Calculated properties

Compound & Space group & Case & Functional & Remark & Result & experiment \\
\hline
tetrataenite (FeNi) & - & -3% strain along the [110] axis, no transverse cell relaxation & DFT-LDA & - & DOS within ~0.2 eV of E$_{F}$ 0.867 states/eV per atom; avg. Fermi velocity v$_{F}$ 3.432 10⁵ m/s; spin polarization near the Fermi level 1.82 %; largest atomic spin magnetic moment 2.233 μ_B; E$_{strain}$ 10.11 meV atom⁻¹; tension-positive uniaxial stress -10.27 GPa & unstrained Fe0.5Ni0.5 (alloy, Fm-3m): ordered moment 2.54 μB (single crystal, for Fe, 300 K, disordered, neutron scattering) \\
TiVO$_{4}$ & I$\bar{4}$m2, tetragonal & (001) plane strained biaxially by +1.2% & r²SCAN & - & DOS within ~0.2 eV of E$_{F}$ 0.547 states/eV per atom; spin polarization near the Fermi level 99.99 %; largest atomic spin magnetic moment 0.866 μ_B & - \\
C15 MgZn$_{2}$ & Fd$\bar{3}$m, cubic & -3% (001) biaxial strain, out-of-plane dimension fixed & GGA-PBEsol & - & DOS within ~0.2 eV of E$_{F}$ 0.221 states/eV per atom; mean in-plane stress (negative in compression) -6.395 GPa & - \\
Ti3Ru2Al3 & Pmm2 & - & GGA-PBEsol & - & DOS within ~0.2 eV of E$_{F}$ 0.841 states/eV per atom; largest atomic spin magnetic moment 0.008 μ_B & - \\
Ga$_{4}$N$_{3}$Sb & Amm2, orthorhombic & - & r²SCAN & doubtful & DOS within ~0.2 eV of E$_{F}$ 0.150 states/eV per atom & - \\
CuAlPBr & - & sheet, -0.5% biaxial strain in its plane & GGA-PBE & doubtful & DOS within ~0.2 eV of E$_{F}$ 0.508 states/eV per atom & - \\
BaCaRuO$_{4}$ & I4mm, tetragonal & (001) plane strained biaxially by -1% & AM05 & - & DOS within ~0.2 eV of E$_{F}$ 0.476 states/eV per atom & - \\
Fe$_{2}$CoPd & P4/mmm, tetragonal & - & RPBE & - & DOS within ~0.2 eV of E$_{F}$ 0.625 states/eV per atom; avg. Fermi velocity v$_{F}$ 3.729 10⁵ m/s; spin polarization near the Fermi level -56.62 %; largest atomic spin magnetic moment 2.908 μ_B & - \\
rhombohedral Sb & - & (0001) plane strained biaxially by +2% & GGA-PBE & doubtful & DOS within ~0.2 eV of E$_{F}$ 0.093 states/eV per atom & - \\
CrSe2 & P-3m1 & -1.5% biaxial strain in the (0001) plane & DFT-LDA & - & DOS within ~0.2 eV of E$_{F}$ 0.663 states/eV per atom; avg. Fermi velocity v$_{F}$ 3.082 10⁵ m/s; spin polarization near the Fermi level 75.66 %; largest atomic spin magnetic moment 2.236 μ_B; E$_{strain}$ 3.614 meV atom⁻¹; mean in-plane stress (negative in compression) -1.979 GPa & - \\
Co$_{2}$NiAl$_{6}$ & P$\bar{3}$m1, trigonal & - & MS2 & - & DOS within ~0.2 eV of E$_{F}$ 0.611 states/eV per atom & - \\
Bi$_{4}$As & I4/mmm, tetragonal & - & GGA-PBE & - & DOS within ~0.2 eV of E$_{F}$ 0.660 states/eV per atom & - \\
Co$_{4}$AgCu$_{3}$ & I4/mmm, tetragonal & uniaxial strain ε = +1.6% along [001] & GGA-PBE & - & DOS within ~0.2 eV of E$_{F}$ 0.979 states/eV per atom; spin polarization near the Fermi level -70.51 %; largest atomic spin magnetic moment 1.811 μ_B; E$_{strain}$ 0.730 meV atom⁻¹ & - \\
CoRuGeSi & P4mm, tetragonal & - & GGA-PBEsol & - & DOS within ~0.2 eV of E$_{F}$ 0.708 states/eV per atom; avg. Fermi velocity v$_{F}$ 2.358 10⁵ m/s & - \\
Ti$_{2}$CSn MAX phase & P6$_{3}$/mmc, hexagonal & - & GGA-PBE & - & DOS within ~0.2 eV of E$_{F}$ 0.483 states/eV per atom & - \\
MgPtO$_{2}$ & R$\bar{3}$m, rhombohedral & uniaxial strain ε = +3% along [11$\bar{2}$0] & SCAN & - & DOS within ~0.2 eV of E$_{F}$ 0.809 states/eV per atom; avg. Fermi velocity v$_{F}$ 2.510 10⁵ m/s & - \\